r²SCAN predicts that a-Ta0.7Sc0.3O1.6N0.4/4H-SiC (remark: a learned potential made the glass) has a gate dielectric density of 6.73 g/cm3 and a relative permittivity of the insulating film at optical frequencies of 4.57. r²SCAN gives amorphous Al0.5In0.5O0.91N0.39 on GaN (remark: a learned potential made the glass) a gate dielectric density of 4.81 g/cm3. r²SCAN predicts that a-Ca0.6Ta0.4O1.6/4H-SiC (remark: a learned potential made the glass) has a gate dielectric density of 5.17 g/cm3 and a relative permittivity of the insulating film at optical frequencies of 3.35. r²SCAN gives a-Ho0.7Si0.3O1.65/GaN (remark: a learned potential made the glass) a gate dielectric density of 6.82 g/cm3 and a relative permittivity of the insulating film at optical frequencies of 3.33. r²SCAN predicts that a-Al0.8Ti0.2O1.6/GaN (remark: a learned potential made the glass) has a gate dielectric density of 3.04 g/cm3 and a relative permittivity of the insulating film at optical frequencies of 3.06. r²SCAN predicts that a-Al0.9Pr0.1O0.91N0.39/GaN (remark: a learned potential made the glass) has a gate dielectric density of 3.41 g/cm3 and a relative permittivity of the insulating film at optical frequencies of 3.33. r²SCAN gives a-Be0.5Zr0.5O0.91N0.39/4H-SiC (remark: a learned potential made the glass) a gate dielectric density of 4.49 g/cm3 and a relative permittivity of the insulating film at optical frequencies of 4.72. r²SCAN gives a-Nb0.8Zr0.2O2.4/4H-SiC (remark: a learned potential made the glass) a gate dielectric density of 3.65 g/cm3 and a relative permittivity of the insulating film at optical frequencies of 3.72. r²SCAN predicts that amorphous Ta0.6Al0.4O2.1 on 4H-SiC (remark: a learned potential made the glass) has a gate dielectric density of 5.59 g/cm3 and a relative permittivity of the insulating film at optical frequencies of 3.30. r²SCAN predicts that a-AlPO4/GaN (remark: a learned potential made the glass) has a gate dielectric density of 2.14 g/cm3 and a relative permittivity of the insulating film at optical frequencies of 2.07. r²SCAN predicts that a-Nb0.7Zr0.3O2.35/4H-SiC (remark: a learned potential made the glass) has a gate dielectric density of 3.80 g/cm3 and a relative permittivity of the insulating film at optical frequencies of 3.67.